gaseous B(OMe)⁺, doublet, cation of: methoxoboron | ωB97X-D3(BJ) | zero-point energy 1.205 eV | harmonic wavenumber of the lowest-frequency vibration 174 1/cm | highest ν$_{harm}$ 3248 1/cm
gaseous PdBr2⁻, doublet, anion of: palladium dibromide | ωB97X-D3(BJ) | zero-point energy 0.035 eV
gaseous Fe(CO)3(SMe2), name: tricarbonyl(dimethyl sulfide)iron | ωB97X-D3(BJ) (remark: a ground state's spin is unsure) | zero-point energy 2.774 eV
gaseous HfPh(OMe)3⁻, doublet, anion of: trimethoxo(phenyl)hafnium | ωB97X-D3(BJ) (remark: the ion is at best metastable) | zero-point energy 5.794 eV
gaseous TiCl⁻, triplet, anion of: titanium monochloride | ωB97X-D3(BJ) | zero-point energy 0.019 eV | harmonic wave number ν̃_harm 310 1/cm
gaseous SiCl3(NEtMe)⁻, doublet, anion of: trichloro(ethylmethylamino)silane | ωB97X-D3(BJ) | zero-point energy 3.145 eV
gaseous NbCl3, name: niobium trichloride | ωB97X-D3(BJ) | zero-point energy 0.089 eV
gaseous InHBr2⁻, doublet, anion of: dibromohydridoindium | ωB97X-D3(BJ) | zero-point energy 0.181 eV
gaseous Si5H12, name: neopentasilane | ωB97X-D3(BJ) | zero-point energy 2.786 eV
gaseous CrH, name: chromium monohydride | ωB97X-D3(BJ) | zero-point energy 0.099 eV | harmonic wave number ν̃_harm 1596 1/cm
gaseous RhCp(C2Me2)(CO)⁺, doublet, cation of: (2-butyne)(carbonyl)(cyclopentadienyl)rhodium | ωB97X-D3(BJ) | zero-point energy 4.914 eV
gaseous Mo(dmae), name: (2-dimethylaminoethoxo)molybdenum | ωB97X-D3(BJ) | zero-point energy 3.952 eV
gaseous SnFI⁺, doublet, cation of: fluoroiodotin | ωB97X-D3(BJ) | zero-point energy 0.053 eV
gaseous Mo(PF3)3, name: tris(trifluorophosphine)molybdenum | ωB97X-D3(BJ) | zero-point energy 0.902 eV
gaseous W(NtBu)2(NMe2)2, name: bis(tert-butylimido)bis(dimethylamido)tungsten (BTBMW) | ωB97X-D3(BJ) | zero-point energy 11.421 eV
gaseous GeMe3(CH2tBu)⁺, doublet, cation of: trimethyl(neopentyl)germane | ωB97X-D3(BJ) | zero-point energy 7.069 eV